DFT results

Crystal & Space group & Functional & Remark & Mixing energy relative to Sr₃HfNb₂O₉ and Sr₃HfTa₂O₉ in the Cmmm structure [meV per atom] \\
\hline
Sr3HfTaNbO9 & Amm2 & PBE & doubtful: it includes the strain energy of another functional's geometry & -7.646 \\